First-principles data

formula	space group	system	method	remark	result
aqueous conversion of [Bi(CH3N5)(OH)(H2O)5]²⁺ (distorted pentagonal bipyramidal, singlet, ligand bound by 1 ring N, protonated at ring N) to [Bi(CH3N5)(OH)(H2O)3]²⁺ (square pyramidal, singlet, ligand bound by 1 ring N, protonated at ring N)	-	balanced by liquid water; ligand, in any protonation state: 5-aminotetrazolate	PBE0-D3(BJ)/SMD//B3LYP-D4 with no outer waters	not checked against measurements	standard Gibbs energy change at 25 °C -8.4 kJ/mol
isolated slab with 2 metal-atom layers built from bulk ferroelectric Pca21 HfO2 in the (001) orientation	-	polar c axis, 2 O replaced by 2 F apiece on each surface per 26 Å² cell, faces labeled by the as-cut polarization	r²SCAN+rVV10	not checked against measurements; the film left that phase as it relaxed, and what it became depends on the search	mean bond length of F bound to 2 cations (at the polarization's negative face) 2.10 Å; mean Bader charge of F bound to 2 cations (at the polarization's negative face) -0.74 e; mean bond length of O bound to 3 cations (at the polarization's negative face) 2.06 Å; mean Bader charge of O bound to 3 cations (at the polarization's negative face) -1.28 e
α-cristobalite SiO2(101) slab terminated by 4.9 single Si–OH groups per nm² of surface	-	etch step (*O)3Si(OCH3) + HF(g) + H2O(g) → (*O)2SiF(OCH3) + *OH + H2O(g) (HF breaking the Si-O back bond, with H2O as the proton's relay), lateral cell size: 1.63 nm²	rev-vdW-DF2//r²SCAN+rVV10	r2SCAN+rVV10 missed its lab check on barriers	activation barrier (from the adsorbed state) 1.10 eV; transition-state energy (relative to the separated reactants) -0.23 eV
gaseous AlMe(nBu)	-	name: butyl(methyl)aluminium	CCSD(T)//ωB97X-D3(BJ)	not checked against measurements	vertical ionization energy 6.66 eV; vertical electron affinity 0.58 eV; adiabatic electron affinity 1.06 eV; anion vertical detachment energy 1.28 eV
H-covered Si(001)-2×1	-	band of the symmetric B-H stretch of BH2 bonded to Ge and Si (one mode per cell) at the reacting site after the step BH3(g) + H* → BH2* + H2(g) (at a surface Ge atom next to Si), 2.4 nm² cell	r²SCAN+rVV10	the product may have lower forms	harmonic wavenumber 2542 cm-1; anharmonic wavenumber (Morse estimate) 2439 cm-1; harmonic wavenumber with D in place of H 1838 cm-1
isolated system of one neutral beryllium atom and one neutral cesium atom	-	lowest state found, E_int/Vnn, with Vnn the nuclear repulsion energy	scalar-relativistic r²SCAN	not checked against measurements	screening function (2.6 Å apart) 0.000306; screening function (2.8 Å apart) 8.22e-05; screening function (3 Å apart) -3.56e-05; screening function (3.25 Å apart) -0.000241
one Au atom on free-standing monolayer 1H-MoSe2 with a vacancy of one Mo and three of its Se neighbours (cut from the upper face)	-	at the transition state for passing through	r²SCAN+rVV10	-	deformation energy of the sheet 0.76 eV
a free-standing (001) film of 6 cation layers cut from polar orthorhombic (Pca21) ZrO2	-	polar axis c, at +1.5% biaxial strain, with 1 × (OH⁻ added on the positive face and H⁺ added on the negative face) per 27 Å² cell	r²SCAN+rVV10	not checked against measurements; sensitive to the arrangement of H	vacuum level at the polarization's positive face minus that at its negative face 0.20 eV
third intermediate in the aqueous oxidation of the Ga-As bond of GaCl2(H2O)-AsH2 (a cluster model of GaAs) by Br2	-	3 further explicit waters, etchant at 1 mol/L, multistep oxidation; at this point: with the bond whole and no new group other than water on the metal after the oxidant has split	ωB97M-V/SMD//B3LYP-D4	-	Ga-As Wiberg bond order (bond to the leaving group) 0.68; intrinsic atomic orbital charge on the central Ga 0.86 e; intrinsic atomic orbital charge on the leaving As 0.65 e
hexagonal LaPdSb	P63/mmc, #194	r²SCAN geometry	HSE06 + Boltzmann transport with a constant mean free path	the same calculation in r2SCAN missed its lab check; without dispersion, so weakly bound layers or chains may lie too far apart; its Fermi surface is small, so slight doping could change this greatly; so anisotropic that a polycrystal's value can lie far from the mean	ordinary weak-field Hall coefficient at 295 K (negative if electron-like) (field along a) 8.71 ×10⁻¹⁰ m³/C; ordinary weak-field Hall coefficient at 295 K (negative if electron-like) (field along c) 4.51 ×10⁻¹⁰ m³/C; ordinary weak-field Hall coefficient at 295 K (negative if electron-like) (averaged over directions) 7.30 ×10⁻¹⁰ m³/C
V_O + 2 H near the a-HfO2/a-In2O3 interface	-	2.4 Å into the a-In2O3 from interface 1	TASK	one site in one model; the glass itself may hold the carrier; the passivant doesn't stay bonded at the defect; a nearby site is lower; a lower state of another sort isn't counted; the same calculation in HSE06 missed its lab check	transition level above valence band of amorphous In2O3 (+4/+2) 1.53 eV
the gas-phase dissociation BCl(NMe3)⁺ → B(NMe3) + Cl⁺	-	-	ωB97M-V//ωB97X-D3(BJ)	not checked against measurements	dissociation energy at 0 K 11.87 eV
rhombohedral LiNbO3	R3c, #161	LiNbO3-type, uniaxial tension along [10-11], other stress components relaxed	RPBE	not checked against measurements; the structure may change to another form before the highest stress; in r2SCAN an instability sets in before the peak	engineering tensile strain at the peak stress 16.4 %
nitrided SiO2/Si(001)	-	Si atom (bonded to 1 H at 1.50 Å, 1 N at 1.75 Å and 2 Si at 2.33 to 2.35 Å; bonded to the added H; 1.3 Å into the Si from the interface) at a regular Si-Si bond with added H (charge -1; 1.2 Å into the Si from the interface) in a stack	r²SCAN ΔSCF on HSE06 geometries	atoms' shifts narrowly missed their lab check; one small model of the interface; atoms move off their sites; the frozen core made Si's shifts 12% too large in test molecules	core-level Si 2p binding-energy shift (relative to the same atom without the defect) -0.42 eV
clean Cu(111)	-	tetrakis(ethylmethylamido)hafnium adsorbed on a full inhibitor layer of butanethiol (bound by BuSH → C4H9S* + ½ H2; 6.1 per nm²), less one molecule per cell,, 1.48 nm² periodic slab model	r²SCAN+rVV10	not checked against measurements	molecular adsorption energy (negative if bound) -0.68 eV
beta-Si3N4	P63/m, #176	carbon–hydrogen complex (C_Si–H_i), total spin moment of 0 μB in the +1 charge state and 1 μB in the 0 charge state	r²SCAN	one charge is never the lowest (negative U)	mass-weighted displacement ΔQ between the charge states (+1/0) 1.40 amu^½ Å; largest displacement of an atom between the charge states (+1/0) 0.84 Å
a-InGaZnO4 (low density, 5.53 g/cc)	-	O atom (of a hydroxyl; neighbours Zn at 2.09 Å (which has 4 O), Ga at 2.11 Å (5 O), In at 2.15 Å (5 O); H at 0.993 Å; 0.99 Å from the defect) at interstitial H (charge +1; as a hydroxyl; nearest metals Zn at 2.5 Å, In at 2.6 Å, Zn at 2.6 Å, Ga at 2.7 Å and Zn at 2.9 Å)	r²SCAN	not checked against measurements; a learned potential made the glass; the structure isn't a minimum in HSE06; includes a lasting rearrangement of the glass; without the cell's charged background, about 0.2 eV higher per unit of positive charge; with the core hole its sign may differ	initial-state O 1s binding-energy shift (relative to its element's mean in the defect-free film) 0.96 eV; initial-state O 1s binding-energy shift (relative to the same atom without the defect) 1.11 eV
polar orthorhombic (Pca21) Hf0.5Zr0.5O2 with La on 6.25% of the cation sites and compensating vacancies on 1.56% of the O sites	-	(111) film at +2% biaxial strain, one quasi-random Hf15Zr15La2O63 cell	r²SCAN+rVV10	-	mean Born effective charge of La 4.27 e; mean Born effective charge of Hf 5.23 e; mean Born effective charge of Zr 5.29 e; mean Born effective charge of O -2.64 e
hexagonal Au2InGa2	P63/mmc, #194	-	r²SCAN	not checked against measurements	Fermi surface area summed over both spins 24.9 Å⁻²; mean Fermi velocity 10.9 ×10⁵ m/s; density of states at the Fermi level 0.321 states/(eV atom)
gas-phase dissociative electron attachment e⁻ + AlMe3(thf) → AlMe2(thf) + CH3⁻	-	thf: tetrahydrofuran	r²SCAN-D4//ωB97X-D3(BJ)	not checked against measurements	thermochemical threshold energy at 0 K 3.51 eV
tetragonal Ti2Rh	I4/mmm, #139	(100)-oriented single crystal, current direction [010], completely diffuse boundary scattering at the surfaces	r²SCAN + a Boltzmann size-effect model	not checked against measurements; its bulk resistivity comes from a calculation that missed its lab check	thin-film resistivity at 295 K (5 nm thick) 27.2 μΩ cm; thin-film resistivity at 295 K (10 nm thick) 17.8 μΩ cm; thin-film resistivity at 295 K (20 nm thick) 12.8 μΩ cm
gas-phase reaction TaCl5(NCMe) → TaCl5 + MeCN	-	NCMe: acetonitrile	r²SCAN-D4//PBE0-D3(BJ)	not checked against measurements	bond dissociation enthalpy at 298 K 77.4 kJ/mol
single Ru adatom on Ru(0001), with a quarter layer of O in hcp hollows (2×2)	-	any adsorbate–surface reaction included	r²SCAN+rVV10	this method missed its lab check; it reacts with the surface, and a lower structure may well be missing; the slab's magnetism may be an artefact	binding energy against the free atom (positive if bound) 4.26 eV
4H-SiC	-	oxygen interstitial (O_i), minimum-energy configuration at every charge state	r²SCAN	not checked against measurements	transition level above valence band (0/-2) 2.01 eV; pressure coefficient of the transition level's height above the valence band (0/-2) 1 meV/GPa; pressure coefficient of the transition level's depth below the conduction band (0/-2) 2 meV/GPa